DFT results

crystal, method, remark, result
Mg diffusion in fcc Rh along the Σ3 (112) symmetric tilt grain boundary with tilt axis [1-10], RPBE, the same calculation in r2SCAN missed its lab check, "diffusion activation energy along [1-10], including any defect formation 2.32 eV; diffusion activation energy along [11-1], including any defect formation 2.42 eV; change in diffusion activation energy from bulk to boundary (direction of lowest activation energy) -0.99 eV; Q_gb,min − Q_bulk + E_seg -1.19 eV"
Al diffusion in fcc Ir along the Σ3 (112) symmetric tilt grain boundary with tilt axis [1-10], DFT-PBEsol, the same calculation in r2SCAN missed its lab check, "diffusion activation energy along [1-10], including any defect formation 3.07 eV; diffusion activation energy along [11-1], including any defect formation 3.37 eV"
Re transport along the (11-22)/[1-100] symmetric tilt grain boundary in hexagonal close-packed Ru, DFT (r2SCAN), this method missed its lab check, "diffusion activation energy along [1-100], including any defect formation 4.48 eV; diffusion activation energy along [11-2-3], including any defect formation 3.56 eV; change in diffusion activation energy from bulk to boundary (direction of lowest activation energy) -1.74 eV; Q_gb,min − Q_bulk + E_seg -1.78 eV"
Ti diffusion along the Σ13 (510)[001] symmetric tilt grain boundary in bcc Mo, DFT (r2SCAN), this method missed its lab check, "diffusion activation energy along [001], including any defect formation 2.98 eV; diffusion activation energy along [1-50], including any defect formation 4.49 eV; change in diffusion activation energy from bulk to boundary (direction of lowest activation energy) -1.58 eV; Q_gb,min − Q_bulk + E_seg -1.68 eV"
cobalt diffusion along the Σ11 (113)[1-10] symmetric tilt grain boundary in face-centered cubic copper, RPBE, the same calculation in r2SCAN missed its lab check, "diffusion activation energy along [1-10], including any defect formation 1.27 eV; diffusion activation energy along [33-2], including any defect formation 1.62 eV; change in diffusion activation energy from bulk to boundary (direction of lowest activation energy) -0.57 eV; Q_gb,min − Q_bulk + E_seg -0.57 eV"